| Compound | Theory | Remark | Base-10 logarithm of the desorption rate constant in s⁻¹ at 200 °C | Base-10 logarithm of the desorption rate constant in s⁻¹ at 300 °C | Base-10 logarithm of the desorption rate constant in s⁻¹ at 400 °C |
|---|---|---|---|---|---|
| Mo(CO)6 adsorbate on the silicon-terminated (112) face of tetragonal-phase MoSi2 | detailed balance with unit sticking on r2SCAN+rVV10//rev-vdW-DF2 | the same calculation in rev-vdW-DF2 missed its lab check on binding energies; some starts fell apart, so it may be short-lived | 12.0 | 13.1 | 13.8 |
| AlI on the (110) surface of molybdenum | detailed balance with unit sticking on rev-vdW-DF2 | this method missed its lab check on binding energies | -17.3 | -11.5 | -7.5 |
| SiCl3CH2CHCH2 adsorbed on NiSi(111) exposing both Ni and Si atoms | detailed balance with unit sticking on rev-vdW-DF2 | this method missed its lab check on binding energies | 0.8 | 4.0 | 6.2 |
| Al(CH3)ClF adspecies on the Al termination of Al3Ta(110) | detailed balance with unit sticking on r2SCAN+rVV10//rev-vdW-DF2 | the same calculation in rev-vdW-DF2 missed its lab check on binding energies | -5.9 | -1.9 | 0.9 |
| Al(CH3)I2* on γ-TiAl(110) with Al termination | detailed balance with unit sticking on rev-vdW-DF2 | this method missed its lab check on binding energies; some starts fell apart, so it may be short-lived | -2.1 | 1.3 | 3.6 |
| SiH2Br2 adspecies on the Si termination of NbSi2(10-12) | detailed balance with unit sticking on rev-vdW-DF2 | this method missed its lab check on binding energies; some starts fell apart, so it may be short-lived | 5.9 | 7.8 | 9.1 |
| CH3 on the (111) surface of copper | detailed balance with unit sticking on rev-vdW-DF2 | this method missed its lab check on binding energies | -0.2 | 2.6 | 4.5 |
| surface-bound NO on aluminum-terminated θ-CuAl2(001) | detailed balance with unit sticking on RPBE//rev-vdW-DF2 | the same calculation in rev-vdW-DF2 missed its lab check on binding energies; some starts fell apart, so it may be short-lived | -10.9 | -6.0 | -2.7 |